KNaTiF6 (space group P312); DFT (PBEsol); calculated smallest direct gap: 5.176 eV
GeSi5 (space group P3m1); revTPSS; calculated smallest direct gap: 1.505 eV
CuSn2GaO4 (space group C2/m), +3% uniaxial strain along [001]; HSE06 hybrid DFT; calculated smallest direct gap: 2.506 eV; strain energy per atom: 6.287 meV per atom; stress along the uniaxial loading direction (positive for tension): 4.611 GPa
HfSSe (space group P3m1), at 8 GPa; PBEsol0; calculated smallest direct gap: 2.307 eV